DFT results

Compound & Space group & Theory & Result \\
\hline
tetragonal LaRuSrY2 & No. 123 & r2SCAN meta-GGA & compression modulus 43 GPa \\
orthorhombic Mg3Sr2Zn6 & No. 65 & r2SCAN meta-GGA & reflectance (λ = 450 nm) 66 %; reflectance (λ = 550 nm) 70 %; reflectance (λ = 633 nm) 75 %; reflectance (λ = 650 nm) 76 % \\
tetragonal AuCu2Zr2 & No. 127 & r2SCAN meta-GGA & imaginary part of the interband dielectric function at 0.5 eV 50; imaginary part of the interband dielectric function at 0.75 eV 29; imaginary part of the interband dielectric function at 1 eV 19; imaginary part of the interband dielectric function at 1.25 eV 19; imaginary part of the interband dielectric function at 1.5 eV 20; imaginary part of the interband dielectric function at 2 eV 19 \\
triclinic C22H26F4I2N4O2 & No. 2 & r2SCAN+rVV10 & d_NN(H–N) 1.02 Å; d_NN(C–H) 1.08 Å; d_NN(C–O) 1.24 Å; d_NN(C–N) 1.33 Å; d_NN(C–F) 1.34 Å; minimum C–C interatomic distance 1.38 Å \\